transition-state theory on optB88-vdW//r2SCAN+rVV10 run on Cu2O(100) model of the Cu native oxide, with 5.6 bridging OH sites per nm², reaction Ru(tmm)(CO)3 → Ru(tmm)(CO)2* + CO (Ru(tmm)(CO)3 = tricarbonyl(trimethylenemethane)ruthenium) at a full inhibitor layer of butylphosphonic acid (bound by BuPO3H2 + OH* → PC4H10O3* + H2O; 5.6 per nm²), less one molecule per cell,, 1.43 nm² surface unit cell, gas-phase pressure of 10 Pa (remark: not checked against measurements; a structure isn't fully relaxed; a surface atom is drawn up, over an unknown barrier; from a constrained structure, not a true saddle; the reference layer relaxed to a lower form; with estimated vibrations) finished: kB T² d ln k/dT for the reaction from the adsorbed state at 250 °C = 4.02 eV, log10 k_fwd (k_fwd in s⁻¹, adsorbed reactant) at 250 °C = -26.3, log10 of the reaction probability at 250 °C = -37.0
transition-state theory on rev-vdW-DF2//r2SCAN+rVV10 run on amorphous Si3N4 with 4.3 NH2 and 4.3 NH per 100 Å² of surface, reaction [C4H7O2]* + Mo(CO)6 → [C4H7O2]Mo(CO)5* + CO at a full inhibitor layer of butanoic acid (bound by nPrCOOH + NH2* → C4H7O2* + NH3; 4.3 per nm²), less one molecule per cell,, 1.16 nm² surface unit cell, gas-phase pressure of 10 Pa (remark: not checked against measurements; its edge-sharing tetrahedra may be unusually reactive; one patch of a glass that a learned potential made; the slab has a lower form; with estimated vibrations) finished: kB T² d ln k/dT for the reaction from the adsorbed state at 250 °C = 1.41 eV, log10 k_fwd (k_fwd in s⁻¹, adsorbed reactant) at 250 °C = -1.3, log10 kr (reverse reaction, kr in s⁻¹) at 250 °C = 9.2, log10 of the reaction probability at 250 °C = -13.6